Computed values

Q: What does r2SCAN give for GaCr2B in P63/mmc?
A: The elastic shear modulus is 114 GPa and the Young's modulus is 273 GPa.

Q: What does r2SCANh give for KNb3O5F6 in P6322?
A: The theoretical band-gap energy is 4.4 eV.